{"formula": "GdAuSn", "sg": "P6_3mc, No. 186", "xc": "r²SCAN", "tin 5s occupation number per atom": 1.4, "centroid of the occupied Sn 5s PDOS (EF = 0) [eV]": -8.09, "tin 5p occupation number per atom": 3.1, "centroid of the occupied Sn 5p PDOS (EF = 0) [eV]": -3.01}
{"formula": "CoRhIrPt", "sg": "P4mm, No. 99", "xc": "r²SCAN", "platinum 5d occupation number per atom": 8.9, "centroid of the occupied Pt 5d PDOS (EF = 0) [eV]": -3.79}
{"formula": "K2Pd3As", "sg": "R-3m, No. 166", "xc": "r²SCAN", "potassium 3p occupation number per atom": 6.0, "centroid of the occupied K 3p PDOS (EF = 0) [eV]": -14.44, "palladium 4d occupation number per atom": 9.5, "centroid of the occupied Pd 4d PDOS (EF = 0) [eV]": -2.44, "arsenic 4s occupation number per atom": 1.6, "centroid of the occupied As 4s PDOS (EF = 0) [eV]": -11.23}
{"formula": "Pb3UO6", "sg": "Pnma, No. 62", "xc": "r²SCAN", "lead 6s occupation number per atom": 1.8, "Pb 6s-band center vs. VBM (occupied states) [eV]": -5.81, "lead 6p occupation number per atom": 1.0, "Pb 6p-band center vs. VBM (occupied states) [eV]": -2.96, "uranium 6d occupation number per atom": 1.7, "U 6d-band center vs. VBM (occupied states) [eV]": -3.63}
{"formula": "LaCuGe", "sg": "P6_3/mmc, No. 194", "xc": "r²SCAN", "germanium 4s occupation number per atom": 1.4, "centroid of the occupied Ge 4s PDOS (EF = 0) [eV]": -8.56, "germanium 4p occupation number per atom": 3.3, "centroid of the occupied Ge 4p PDOS (EF = 0) [eV]": -2.20}
{"formula": "Ce3Ni13B2", "sg": "P6/mmm, No. 191", "xc": "r²SCAN", "cerium 5d occupation number per atom": 2.7, "centroid of the occupied Ce 5d PDOS (EF = 0) [eV]": -3.10, "cerium 4f occupation number per atom": 1.0, "centroid of the occupied Ce 4f PDOS (EF = 0) [eV]": -1.22, "nickel 3d occupation number per atom": 8.8, "centroid of the occupied Ni 3d PDOS (EF = 0) [eV]": -2.13}
{"formula": "Sr6I7Br5", "sg": "Amm2, No. 38", "xc": "r2SCAN+rVV10", "iodine 5p occupation number per atom": 5.8, "I 5p-band center vs. VBM (occupied states) [eV]": -0.98, "bromine 4p occupation number per atom": 5.8, "Br 4p-band center vs. VBM (occupied states) [eV]": -1.75}
{"formula": "V2NiPd6", "sg": "Fmmm, No. 69", "xc": "r²SCAN", "vanadium 3d occupation number per atom": 3.7, "centroid of the occupied V 3d PDOS (EF = 0) [eV]": -2.31, "nickel 3d occupation number per atom": 8.8, "centroid of the occupied Ni 3d PDOS (EF = 0) [eV]": -1.74, "palladium 4d occupation number per atom": 9.3, "centroid of the occupied Pd 4d PDOS (EF = 0) [eV]": -3.30}